Calculated properties

Ba3PbCa4Te8 (I4/mmm) by HSE06 -> ΔE_f -1.68 eV/atom
lanthanum iodide (Cmcm, #63), 2D sheet, 1L nanosheet by MACE-MPA-0+D3(BJ) (machine-learned potential) -> ΔE_f -1.85 eV/atom
PdNi2Sn4 (R-3m) by PBEsol -> ΔE_f -0.35 eV/atom
LaPt2Zn2 (I4/mmm, #139) by PBEsol -> ΔE_f -0.77 eV/atom
Hf4AuC2P (P-6m2, #187) by optPBE-vdW (remark: doubtful: it includes the strain energy of another functional's geometry) -> ΔE_f -0.98 eV/atom
Mg2CdY3Au2Ag (Amm2, #38) by MACE-MPA-0 (machine-learned potential) -> ΔE_f -0.59 eV/atom
Sc6Cu4AlIn (I4/mmm, #139) by BLYP (remark: doubtful: it includes the strain energy of another functional's geometry) -> ΔE_f -0.34 eV/atom
CrCo5 (Amm2, #38) by r2SCAN (remark: doubtful: it includes the strain energy of another functional's geometry) -> ΔE_f 0.16 eV/atom
Li3Au8 (C2/m, #12) by OFR2 (remark: doubtful: it includes the strain energy of another functional's geometry) -> ΔE_f -0.34 eV/atom
ScW5 (C2/m, #12) by PBEsol -> ΔE_f 0.10 eV/atom
ScPd4Au (Cmmm, #65) by PET-OMAD-S (machine-learned potential) -> ΔE_f -0.60 eV/atom
Ta2Mo (C2/m, #12) by PBEsol -> ΔE_f -0.13 eV/atom
IrCoGeO6 (P-31m) by r2SCAN -> ΔE_f -1.13 eV/atom
strontium hexafluorogermanate (Fm-3m, #225) by PET-MAD-S 1.6 (machine-learned potential) -> ΔE_f -3.32 eV/atom
LaPdGe2 (Cmcm, #63) by PET-MAD-S 1.6 (machine-learned potential) -> ΔE_f -0.87 eV/atom
ZrPtGe (Pnma, #62) by optB88-vdW (remark: doubtful: it includes the strain energy of another functional's geometry) -> ΔE_f -0.96 eV/atom
Mg2HgZnS4 (I-42m, #121) by PET-OMat-S (machine-learned potential) -> ΔE_f -0.94 eV/atom
Y2PdSe (R-3m, #166) by WC (remark: doubtful: it includes the strain energy of another functional's geometry) -> ΔE_f -1.29 eV/atom
SrCu3 (R-3m) by r2SCAN+rVV10 (remark: doubtful: it includes the strain energy of another functional's geometry) -> ΔE_f -0.04 eV/atom
Li4Ba2SrCaBi4 (C2/m, #12) by HSE06 -> ΔE_f -0.97 eV/atom
Ba4Sr2Ca3 (C2/m, #12) by PBEsol -> ΔE_f 0.02 eV/atom
Cr12Pd3Rh (Fm-3) by PET-OMat-S (machine-learned potential) -> ΔE_f 0.19 eV/atom
CsHg (P-1, #2) by LDA (remark: doubtful: it includes the strain energy of another functional's geometry) -> ΔE_f -0.23 eV/atom
LaAgF4 (P4/mmm, #123) by PBEsol -> ΔE_f -3.01 eV/atom